Crystal; Symmetry; Case; Functional; Remark; Result; experimental value
monoclinic CNNbTa; Cm, no. 8; Cm ordering, 75% unlike pairs; DFT-r2SCAN; -; density of states within about 0.4 eV of the Fermi level 0.487 states/eV per atom; -
S; P3121; +2.25% biaxial strain in the (0001) plane; HSE06@PBE; -; calculated band gap 2.9 eV; unstrained S (Fddd): band gap = 2.65 eV (298 K)
orthorhombic GeO4Si; C2221, no. 20; -; DFT-PBE; -; hole mass (harmonic mean over directions) 2.646 m_e; -
rhombohedral Al2O6SrTi; R32, no. 155; -; DFT (LDA); -; hole mass (harmonic mean over directions) 1.302 m_e; -
tetragonal CsIKNO8; I-4m2, no. 119; ε_[110] = -1.2%, uniaxial; DFT-PBE; -; "lattice constant a 5.826 Å; lattice constant c 13.80 Å; density 3.128 g/cm³; mean distance to the nearest neighbour 1.818 Å; shortest distance from Cs to its first shell of neighbours 3.223 Å; longest distance from Cs to its first shell of neighbours 3.431 Å"; -
rhombohedral HgMgS2; R3m, no. 160; -; rev-vdW-DF2; -; volume 22 Å³/atom; -
SnO; -; sheet, +2.25% uniaxial strain in its plane, at right angles to a shortest lattice vector; PET-OMat-S (machine-learned potential); -; "energy relative to the unstrained cell 0.068 meV/atom; uniaxial stress, positive in tension 0.103 N/m"; -
BiSb5Te9; -; freestanding sheet, in-plane uniaxial ε = +1%, ⊥ shortest lattice translation; DFT-PBE; -; transverse strain in the plane -0.231 %; -
HfCd2; P63/mmc; -1% biaxial strain in the (0001) plane; PET-MAD-S 1.6 (machine-learned potential); -; "energy relative to the unstrained cell 2.875 meV/atom; mean in-plane stress, positive in tension -2.310 GPa"; -
monoclinic CoCuNi; C2, no. 5; -; EAM (force field); -; "shear modulus (Hill average) 71.24 GPa; Young's modulus (Hill average) 186.4 GPa; Poisson's ratio (Hill average) 0.308; longitudinal speed of sound in a polycrystal 5.371 km/s; transverse speed of sound in a polycrystal 2.828 km/s; elastic Debye temperature 420.1 K"; -
Fe; Fm-3m; -; DFT (LDA); doubtful; bulk modulus 349 GPa; Fe (Im-3m): bulk modulus = 169.8 GPa (293 K, soft)
orthorhombic Na4O8SSe; F222, no. 22; -; DFT-PBEsol; -; mean electron mass 0.66 m_e; -
ZrWMo4N6; P3m1; at 8 GPa; DFT-PBEsol; -; calculated band gap 0.0 eV; -
monoclinic GeO6Si2; C2, no. 5; ε_biax = +1% in the (001) plane; rigid-ion Morse (force field); -; volume 14 Å³/atom; -
V10Sn3Si3; P-62m; -; SevenNet-0 (machine-learned potential); -; lowest optical phonon at the zone centre (negative if imaginary) 56.22 cm⁻¹; -
tetragonal Ba2NbO6Sc; P4/mmm, no. 123; -; DFT-PBEsol; -; "density 6.075 g/cm³; mean distance to the nearest neighbour 2.167 Å; lattice constant a 4.099 Å; lattice constant c 8.273 Å; mean distance from the Sc site to its 6 nearest neighbours 2.099 Å"; -
cubic Ag3Zn; Pm-3m, no. 221; -; rev-vdW-DF2; -; "density of states within about 0.2 eV of the Fermi level 0.270 states/eV per atom; mean Fermi velocity 12.54 10⁵ m/s"; -
TiMoN2; P-6m2; at 4 GPa; DFT (LDA); -; volume 9 Å³/atom; -
BrNSn; -; freestanding sheet; DFT-PBE; -; electron affinity 5.0 eV; -
orthorhombic GeSeSnTe; Pmn21, no. 31; ε_[100] = +0.75%, uniaxial; GW (G₀W₀@PBE); -; calculated smallest direct gap 0.725 eV; -
B2 YRh; Pm-3m; -0.75% uniaxial strain along [001]; DFT-PBEsol; -; "density of states within about 0.2 eV of the Fermi level 0.516 states/eV per atom; energy relative to the unstrained cell -0.109 meV/atom; uniaxial stress, positive in tension -0.094 GPa"; -
S2Se2SiSn; -; freestanding sheet, biaxial in-plane strain ε = +1.5%; DFT-PBEsol; doubtful; ionization energy 6.1 eV; -
Cd3ZnSe4; P3m1; -2.25% biaxial strain in the (0001) plane; DFT-PBE; -; mean electron mass 0.07 m_e; -
tetragonal GeN2Sr; P4/nmm, no. 129; -; PBE+D2; -; volume 14 Å³/atom; -